DFT results

| Formula | Symmetry | System | Functional | Remark | Result |
|---|---|---|---|---|---|
| Ni7 Ta1 | C2/m | - | PBEsol | - | reflectance (589 nm) 62.28 %; refractive index at 589 nm 3.127; extinction coefficient k at 589 nm 4.016; refractive index at 193 nm 1.039; extinction coefficient k at 193 nm 2.058 |
| Co1 Fe5 Mn1 Pt1 | Amm2 | - | MACE-MPA-0 (machine-learned potential) | without LO-TO splitting | highest phonon wavenumber at q = 0 (without LO–TO splitting) 267 cm⁻¹ |
| Cu2 Ge1 Hg1 S2 Se1 Te1 | Cm | on the lattice of Cu2HgSiSeS2Te | r2SCAN | - | G<sub>VRH</sub> 22.98 GPa; Young's modulus E in the Hill approximation 62.34 GPa; isotropic Poisson ratio (VRH) 0.356; v<sub>L</sub> (polycrystal) 4.051 km s⁻¹; polycrystalline transverse sound velocity 1.913 km s⁻¹ |
| YIn2Ga2As5 | Immm | - | MACE-MPA-0 (machine-learned potential) | - | wavenumber of the lowest-lying optical phonon at the Brillouin zone centre (negative if imaginary) -83.51 cm⁻¹ |